DFT results

[r2SCAN+rVV10 shifted to the HSE06 gap] Fr3BrF2 (Immm, no. 71): refractive index at long wavelengths = 1.63, electronic permittivity = 2.65, refractive index at 589 nm = 1.65, birefringence at long wavelengths = 0.009, birefringence at 589 nm = 0.011, Abbe number = 46
[r2SCAN+U shifted to the HSE06 gap] MnNpF6 (Fm-3m, no. 225): refractive index at long wavelengths = 1.47, electronic permittivity = 2.17, refractive index at 589 nm = 1.50, Abbe number = 27, onset of direct absorption at 1 per μm = 4.11 eV, computed onset above band gap = 0.46 eV
[r2SCAN+rVV10 shifted to the HSE06 gap] Ag2MgBr4 (I-42m): refractive index at long wavelengths = 1.85, electronic permittivity = 3.44, refractive index at 589 nm = 1.90, birefringence at long wavelengths = 0.014, birefringence at 589 nm = 0.014, Abbe number = 25
[r2SCAN+U shifted to the HSE06 gap] V3O7 (P21, no. 4): refractive index at long wavelengths = 2.73, electronic permittivity = 7.43, refractive index at 589 nm = 3.02, birefringence at long wavelengths = 0.132, birefringence at 589 nm = 0.629, onset of direct absorption at 1 per μm = 2.00 eV
[r2SCAN shifted to the HSE06 gap] La2SF4 (R-3m): refractive index at long wavelengths = 1.93, electronic permittivity = 3.72, refractive index at 589 nm = 1.97, birefringence at long wavelengths = 0.012, birefringence at 589 nm = 0.014, Abbe number = 30
[r2SCAN+rVV10 shifted to the HSE06 gap] ordered Mg0.5Zn0.5Se (Pmc21, no. 26): refractive index at long wavelengths = 2.26, electronic permittivity = 5.12, refractive index at 589 nm = 2.38, birefringence at long wavelengths = 0.017, birefringence at 589 nm = 0.019, Abbe number = 14
[r2SCAN shifted to the HSE06 gap] Na7H5O (Cmcm, no. 63): refractive index at long wavelengths = 1.64, electronic permittivity = 2.70, refractive index at 589 nm = 1.69, birefringence at long wavelengths = 0.039, birefringence at 589 nm = 0.044, Abbe number = 19
[r2SCAN+rVV10 shifted to the HSE06 gap] ordered Rb2KSb0.5As0.5 (P-6m2, no. 187): refractive index at long wavelengths = 2.56, electronic permittivity = 6.55, refractive index at 589 nm = 2.57, birefringence at long wavelengths = 0.160, birefringence at 589 nm = 0.019, onset of direct absorption at 1 per μm = 0.89 eV
[r2SCAN shifted to the HSE06 gap] Pb4Sn2Ta2O13 (Imm2, no. 44): refractive index at long wavelengths = 2.27, electronic permittivity = 5.17, refractive index at 589 nm = 2.37, birefringence at long wavelengths = 0.042, birefringence at 589 nm = 0.049, onset of direct absorption at 1 per μm = 3.21 eV
[r2SCAN+rVV10 shifted to the HSE06 gap] K2SrCeTe4 (P2/m, no. 10): refractive index at long wavelengths = 2.50, electronic permittivity = 6.26, refractive index at 589 nm = 3.03, birefringence at long wavelengths = 0.262, birefringence at 589 nm = 0.347, onset of direct absorption at 1 per μm = 1.60 eV
[r2SCAN shifted to the HSE06 gap] K4AgCu3F12 (Im-3m, no. 229): refractive index at long wavelengths = 4.06, electronic permittivity = 16.5, onset of direct absorption at 1 per μm = 0.25 eV, computed onset above band gap = 0.19 eV, onset of direct absorption at 10 per μm = 0.40 eV, efficiency of an ideal solar cell 0.5 μm thick by direct absorption = 0.1 %
[r2SCAN+rVV10 shifted to the HSE06 gap] Rb2GeOSeS (C2/m, no. 12): refractive index at long wavelengths = 1.86, electronic permittivity = 3.46, refractive index at 589 nm = 1.91, birefringence at long wavelengths = 0.240, birefringence at 589 nm = 0.279, Abbe number = 22
[r2SCAN+rVV10 shifted to the HSE06 gap] C10H10Cl2N2O (P-1, no. 2): refractive index at long wavelengths = 1.75, electronic permittivity = 3.05, refractive index at 589 nm = 1.79, birefringence at long wavelengths = 0.115, birefringence at 589 nm = 0.128, Abbe number = 26
[r2SCAN shifted to the HSE06 gap] MgZn2As2 (P-3m1, no. 164): refractive index at long wavelengths = 3.45, electronic permittivity = 11.9, refractive index at 589 nm = 4.19, birefringence at long wavelengths = 0.042, birefringence at 589 nm = 0.039, onset of direct absorption at 1 per μm = 1.83 eV
[r2SCAN+rVV10 shifted to the HSE06 gap] Tl2HgSnI4 (C2/m, no. 12): refractive index at long wavelengths = 2.70, electronic permittivity = 7.30, refractive index at 589 nm = 3.08, birefringence at long wavelengths = 0.114, birefringence at 589 nm = 0.176, onset of direct absorption at 1 per μm = 2.15 eV
[r2SCAN shifted to the HSE06 gap] Al(SO4)F (C2/c, no. 15): refractive index at long wavelengths = 1.57, electronic permittivity = 2.45, refractive index at 589 nm = 1.57, birefringence at long wavelengths = 0.004, birefringence at 589 nm = 0.004, Abbe number = 100
[r2SCAN+rVV10 shifted to the HSE06 gap] SnGe4Te4Se (R3m): refractive index at long wavelengths = 5.64, electronic permittivity = 31.8, refractive index at 589 nm = 5.79, birefringence at long wavelengths = 0.435, birefringence at 589 nm = 0.610, onset of direct absorption at 1 per μm = 0.89 eV
[r2SCAN+rVV10 shifted to the HSE06 gap] gibbsite (Al(OH)3): refractive index at long wavelengths = 1.58, electronic permittivity = 2.49, refractive index at 589 nm = 1.59, birefringence at long wavelengths = 0.010, birefringence at 589 nm = 0.010, Abbe number = 90 [measured: refractive index 1.583 (bayerite, at 589 nm, single value), size of the birefringence 0.023 (hydrargillite (gibbsite))]
[r2SCAN+rVV10 shifted to the HSE06 gap] MnN2O2 (P21/m, no. 11): refractive index at long wavelengths = 1.86, electronic permittivity = 3.45, refractive index at 589 nm = 1.92, birefringence at long wavelengths = 0.205, birefringence at 589 nm = 0.252, Abbe number = 17
[r2SCAN+rVV10 shifted to the HSE06 gap] C12H22N6O10 (P-1, no. 2): refractive index at long wavelengths = 1.65, electronic permittivity = 2.71, refractive index at 589 nm = 1.67, birefringence at long wavelengths = 0.223, birefringence at 589 nm = 0.242, Abbe number = 39
[r2SCAN+rVV10 shifted to the HSE06 gap] Ba2ZnTe2F2 (P-4m2): refractive index at long wavelengths = 2.32, electronic permittivity = 5.39, refractive index at 589 nm = 2.49, birefringence at long wavelengths = 0.115, birefringence at 589 nm = 0.165, onset of direct absorption at 1 per μm = 2.68 eV
[r2SCAN+U shifted to the HSE06 gap] MnIn2F8 (C2/m, no. 12): refractive index at long wavelengths = 1.52, electronic permittivity = 2.31, refractive index at 589 nm = 1.54, birefringence at long wavelengths = 0.038, birefringence at 589 nm = 0.043, Abbe number = 49
[r2SCAN+rVV10 shifted to the HSE06 gap] CsTl2ZnBr5 (I4/mcm, no. 140): refractive index at long wavelengths = 2.03, electronic permittivity = 4.11, refractive index at 589 nm = 2.10, birefringence at long wavelengths = 0.030, birefringence at 589 nm = 0.040, Abbe number = 19
[r2SCAN+U shifted to the HSE06 gap] Al2V2O7 (C2/c, no. 15): refractive index at long wavelengths = 2.10, electronic permittivity = 4.41, refractive index at 589 nm = 2.32, birefringence at long wavelengths = 0.506, birefringence at 589 nm = 0.908, onset of direct absorption at 1 per μm = 2.58 eV